DFT results

## KGd2H2S2 in P63/mmc, (0001) surface
r²SCAN results
electron work function: 1.7 eV

## LaNi$_{2}$Rh$_{3}$ in P6/mmm, (21$\bar{3}$0)-oriented surface, treated as non-magnetic
r²SCAN results
electron work function: 3.7 eV

## ZrMnNi$_{4}$ in F$\bar{4}$3m, (100)-oriented surface
r²SCAN results
electron work function: 4.4 eV

## Pd$_{4}$Au$_{2}$Hg$_{2}$Sb in Cmmm, (130)-oriented surface
r²SCAN results
electron work function: 4.5 eV

## TiCuGaGe in Pmmm, (011)-oriented surface
r²SCAN results
electron work function: 4.2 eV

## MgIrO$_{4}$ in P2$_{1}$/c, (11$\bar{1}$)-oriented surface
r²SCAN results
electron work function: 6.8 eV

## Mo$_{2}$ReAl in Fm$\bar{3}$m, (311)-oriented surface
r²SCAN results
electron work function: 4.3 eV

## CaPt2Ga2 in I4/mmm, (114) surface
r²SCAN results
electron work function: 4.0 eV

## Mn$_{3}$Ga$_{4}$ in C2/m, (11$\bar{3}$)-oriented surface
r²SCAN results
electron work function: 4.5 eV

## Zr2RuPd2Pb2 in I4/mmm, (001) surface
r²SCAN results
electron work function: 4.3 eV

## TcGe in P2$_{1}$3, (110)-oriented surface
r²SCAN results
electron work function: 4.8 eV

## K$_{2}$Sc$_{6}$Se$_{9}$ in P$\bar{3}$1m, (0001)-oriented surface
r²SCAN results
electron work function: 0.9 eV